{"compound": "monoclinic K₂GeSeTe", "space_group": "P2₁/m", "method": "PET-OMat-S (machine-learned potential)", "cell volume per atom [Å^3/atom]": 37.9}